Calculated properties

- AlCa2GeAs(010) (P21/m, #11), t_film = 4.2 Å: HSE06 hybrid DFT computed smallest direct gap 0.855 eV
- Al7P2As5 (I-4m2, #119), neutral P interstitial, pure-element reservoirs, 70-atom supercell: DFT-LDA (remark: doubtful: it includes the strain energy of another functional's geometry) defect formation enthalpy ΔHf 2.61 eV
- ZnLaSbO (R-3m, #166), neutral O vacancy, cell size N_atoms = 32: SOGGA11-X computed widest band gap in the vicinity of the Fermi level 1.846 eV, computed energy gap between occupied and unoccupied states 1.846 eV
- ZrGd2O5 (Cmcm, #63): DFT (PBEsol) bulk elastic modulus 144 GPa